Computed values

compound & space group & case & method & result \\
\hline
Pd5Cu4 & I4/mmm, #139 & (100) biaxial strain, ε = -2% & EAM (force field) & energy relative to the unstrained cell 7.548 meV/atom; mean in-plane stress, positive in tension -4.393 GPa \\
VPt4Se8Te2 & P3m1, #156 & - & DFT-LDA & net magnetic moment 0.09 μB/atom \\